Calculated properties

- rhombohedral Ag3 F6 Na3 O6 W2 (R-3, rhombohedral): r²SCAN+rVV10 total magnetic moment per atom 0.00 μB/atom
- tetragonal As1 Ca1 K1 (P4/nmm, tetragonal): r²SCAN total magnetic moment per atom 0.00 μB/atom